Task: estimate the r2SCAN result for HoOs3B2 (P6/mmm, #191).
Answer: average volume per atom 13 Å³ per atom